Computed values

a-InZnO (In:Zn = 2:1), In atom (bonded to 6 O at 2.13 to 2.37 Å), defect-free, melt-quenched sample 8 | r²SCAN with semicore states (remark: such values missed their lab check, which had only other elements; a learned potential made the glass) | quadrupole coupling C_Q of ¹¹⁵In: 171 MHz